Computed values

According to PET-OMat-S (machine-learned potential), BaPt3Si2 in P6/mmm has a lowest ω_opt(Γ) (< 0 if imaginary) of -32.91 cm^-1.

At the PET-OMAD-S (machine-learned potential) level, ordered Mg0.25Hg0.75S0.5Te0.5 in R3m shows a lowest ω_opt(Γ) (< 0 if imaginary) of 14.00 cm^-1.

At the PBEsol level, KNaLiVTe4 in I-4 shows a lowest ω_opt(Γ) (< 0 if imaginary) of 28.82 cm^-1.

According to PET-OMat-S (machine-learned potential), Ru2CoAl4 in R-3m (-2% [11-20] uniaxial strain) has a lowest ω_opt(Γ) (< 0 if imaginary) of 97.44 cm^-1.